Calculated properties

1. isolated slab with 6 metal-atom layers built from bulk antipolar Pbca Hf0.5Zr0.5O2 in the (001) orientation, indexed using lattice parameters 10.0, 5.2 and 5.1 Å, Hf planes alternating with Zr planes, 2 O-to-NH exchange(s) per 53 Å² on each of the two surfaces: one-shot HSE06 on r2SCAN+rVV10 orbitals and geometries (remark: this method missed its lab check; sensitive to the arrangement of H; the k-mesh can miss a band edge) IE from the bulk valence band edge (two-face mean) 7.90 eV